Calculated properties

triclinic Li4 Mo1 O5 [P-1, triclinic]
functional: r²SCAN
calculated band gap: 3.14 eV

Hg4SiO4 [I41/a]
functional: HSE06
calculated least direct gap: 1.86 eV